## SnSi$_5$Ge$_6$ (P2), As$_{Ge}$ defect (next to 3 Si and 1 Sn), substitution level 1/12
HSE06 results
calculated max. energy gap near E$_F$: 0.652 eV
calculated HOMO-LUMO gap: 0.000 eV

## Cs2SeF4Cl2 (I4/m)
HISS+SOC results
calculated energy gap: 4.31 eV

## Pt$_2$FeTi (P4/mmm), Ru$_{Fe}$ defect, substitution level 1/8
r2SCAN-L results
remark: doubtful
density of states within about 0.4 eV of the Fermi energy: 0.504 states/eV per atom
spin polarization near the Fermi level: -69.75 %
total spin moment m$_s$ of the cell: 14.88 μB
largest on-site spin moment: 2.617 μB

## Y4Zn3Al (R-3m), (10-10) surface, 7.2 Å film
HSE06 results
calculated energy gap: 0.00 eV

## VNbTi(110) surface (P4/nmm), 6.7 Å thick film
r2SCAN results
density of states within about 0.2 eV of the Fermi energy: 1.407 states/eV per atom

## InAu$_4$Sc$_2$Mg(11-20) surface (R-3m), 9.4 Å thick film
PBEsol results
density of states within about 0.2 eV of the Fermi energy: 0.626 states/eV per atom

## PtSSe (Cm), ultrathin sheet, 1 ML
rVV10 results
remark: doubtful
ionisation energy: 6.50 eV

## AgPt$_2$Mo (P4/mmm)
PBEsol results
calculated energy gap: 0.00 eV